Calculated properties

CoAsS (space group P213, #198) by HSE06 hybrid DFT → calculated band gap 1.7 eV; vs measured: CoAsS (cobaltite, Pca21): band gap 0.6 eV (298 K)
ZrNbN2(11-20) slab (space group P-6m2, #187), 6.1 Å thick by DFT (PBE) → surface energy 2.3 J/m2
Ge3Si(100) slab (space group C2/m, #12), 13.0-Å-thick slab passivated with hydrogen by r2SCAN meta-GGA → ionization energy 4.6 eV
IrCu3Al5(010) slab (space group Imm2, #44), 19.5 Å thick by DFT (PBEsol) → mean distance to the nearest neighbour 2.485 Å, distance between the film's outermost nuclei 17.68 Å, shortest distance between two atoms 2.441 Å